Q: What does DFT (PBEsol) give for the band of the antisymmetric C-H stretch of CH3 bonded to Si (6 modes per cell) at the reacting site after the step O-H* + SiMe3(NMe2) → O-SiMe3* + HNMe2 on α-quartz SiO<sub>2</sub>(0001), geminal silanol density 9.7 nm⁻² (1.4 nm² supercell) (remark: not checked against measurements; the product may have lower forms; rough, from few k-points)?
A: The infrared intensity (per cell, summed over both in-plane directions) is 14 km/mol.